Calculated properties

K2PuHfS4 in P2/m by r2SCAN => mean Bader charge on potassium atoms 0.80 e, mean Bader charge on plutonium atoms 1.65 e, mean Bader charge on hafnium atoms 2.15 e, mean Bader charge on sulfur atoms -1.35 e
Ti6PtBi2 in P-62m by r2SCAN => mean Bader charge on titanium atoms 1.06 e, mean Bader charge on platinum atoms -2.86 e, mean Bader charge on bismuth atoms -1.75 e
Pt2CuGe4 in R-3m by r2SCAN => mean Bader charge on platinum atoms -0.96 e, mean Bader charge on copper atoms 0.11 e, mean Bader charge on germanium atoms 0.45 e
ZrMo2B4 in Immm by r2SCAN => mean Bader charge on zirconium atoms 1.67 e, mean Bader charge on molybdenum atoms 0.75 e, mean Bader charge on boron atoms -0.79 e
LiMg2Ag in Fm-3m by r2SCAN => mean Bader charge on lithium atoms 0.83 e, mean Bader charge on magnesium atoms 1.31 e, mean Bader charge on silver atoms -3.46 e
Sr2NiCuAl4 in Amm2 by r2SCAN => mean Bader charge on strontium atoms 1.31 e, mean Bader charge on nickel atoms -2.83 e, mean Bader charge on copper atoms -2.32 e, mean Bader charge on aluminum atoms 0.64 e
KLi2BiCl6 in R-3 by r2SCAN+rVV10 => mean Bader charge on potassium atoms 0.88 e, mean Bader charge on lithium atoms 0.91 e, mean Bader charge on bismuth atoms 1.76 e, mean Bader charge on chlorine atoms -0.74 e
SrIr3Al2 in P6/mmm by r2SCAN => mean Bader charge on strontium atoms 1.40 e, mean Bader charge on iridium atoms -1.83 e, mean Bader charge on aluminum atoms 2.05 e
NbFe4Ni in F-43m by r2SCAN => mean Bader charge on niobium atoms 1.13 e, mean Bader charge on iron atoms -0.21 e, mean Bader charge on nickel atoms -0.27 e
paranatrolite (Na2Al2Si3O10·3H2O) by r2SCAN => mean Bader charge on sodium atoms 0.90 e, mean Bader charge on aluminum atoms 2.58 e, mean Bader charge on hydrogen atoms 0.61 e, mean Bader charge on silicon atoms 3.34 e, mean Bader charge on oxygen atoms -1.59 e
LiAl2Br8 in C2/m by r2SCAN+rVV10 => mean Bader charge on lithium atoms 0.91 e, mean Bader charge on aluminum atoms 2.36 e, mean Bader charge on bromine atoms -0.70 e
FeI2F2 in Cmmm by r2SCAN+U+rVV10 => mean Bader charge on iron atoms 1.61 e, mean Bader charge on iodine atoms -0.07 e, mean Bader charge on fluorine atoms -0.73 e
Rb3Ce2PaTe6 in C2/m by r2SCAN+rVV10 => mean Bader charge on rubidium atoms 0.78 e, mean Bader charge on cerium atoms 1.68 e, mean Bader charge on protactinium atoms 1.87 e, mean Bader charge on tellurium atoms -1.26 e
Sr2ScVO6 in Fm-3m by r2SCAN => mean Bader charge on strontium atoms 1.64 e, mean Bader charge on scandium atoms 2.07 e, mean Bader charge on vanadium atoms 2.40 e, mean Bader charge on oxygen atoms -1.29 e
BaAg3Al5 in Cmcm by r2SCAN => mean Bader charge on barium atoms 1.29 e, mean Bader charge on silver atoms -1.85 e, mean Bader charge on aluminum atoms 0.85 e
Y2Ir4AlGe3 in P-4m2 by r2SCAN => mean Bader charge on yttrium atoms 1.84 e, mean Bader charge on iridium atoms -1.59 e, mean Bader charge on aluminum atoms 1.97 e, mean Bader charge on germanium atoms 0.24 e
Tl2CdMnF6 in Fm-3m by r2SCAN+U => mean Bader charge on thallium atoms 0.88 e, mean Bader charge on cadmium atoms 1.48 e, mean Bader charge on manganese atoms 1.66 e, mean Bader charge on fluorine atoms -0.82 e
La4RhTe3 in P2/c by r2SCAN+rVV10 => mean Bader charge on lanthanum atoms 1.50 e, mean Bader charge on rhodium atoms -2.01 e, mean Bader charge on tellurium atoms -1.33 e
C12H12CoO6 in P2_1/c by r2SCAN+rVV10 => mean Bader charge on cobalt atoms 1.49 e, mean Bader charge on hydrogen atoms 0.26 e, mean Bader charge on carbon atoms 0.25 e, mean Bader charge on oxygen atoms -1.27 e
Y3CoAl3Sn2 in P-62m by r2SCAN => mean Bader charge on yttrium atoms 1.55 e, mean Bader charge on cobalt atoms -2.11 e, mean Bader charge on aluminum atoms 0.47 e, mean Bader charge on tin atoms -1.99 e
SrBe(OH)4 in I41/acd by r2SCAN => mean Bader charge on strontium atoms 1.67 e, mean Bader charge on beryllium atoms 1.76 e, mean Bader charge on oxygen atoms -1.41 e, mean Bader charge on hydrogen atoms 0.55 e
Zr3Ni2RhZn3 in P-62m by r2SCAN => mean Bader charge on zirconium atoms 1.54 e, mean Bader charge on nickel atoms -1.29 e, mean Bader charge on rhodium atoms -1.08 e, mean Bader charge on zinc atoms -0.31 e
Ba(SCN)Cl·H2O in Pnma by r2SCAN+rVV10 => mean Bader charge on barium atoms 1.64 e, mean Bader charge on carbon atoms 0.56 e, mean Bader charge on oxygen atoms -1.23 e, mean Bader charge on nitrogen atoms -1.44 e, mean Bader charge on hydrogen atoms 0.60 e, mean Bader charge on sulfur atoms 0.09 e
Cs2CdCl3F in Immm by r2SCAN+rVV10 => mean Bader charge on cesium atoms 0.86 e, mean Bader charge on cadmium atoms 1.32 e, mean Bader charge on chlorine atoms -0.75 e, mean Bader charge on fluorine atoms -0.80 e